{"formula": "amorphous InGaZnO4", "case": "O atom (bonded to 2 Ga and 1 Zn; 3.18 Å from the defect) at an O vacancy holding one H (charge -1; as H on metal; the missing O was bonded to 1 In, 1 Ga and 1 Zn; nearest metals Ga at 1.4 Å, In at 1.7 Å, Zn at 2.2 Å, Zn at 3.3 Å and In at 3.5 Å)", "xc": "LAK on r2SCAN geometries", "remark": "such values missed their lab check; a learned potential made the glass; metals trap two of the electrons, and in HSE06 such forms are almost never as stable as charge +1", "quadrupole coupling C_Q of ¹⁷O [MHz]": 3.71}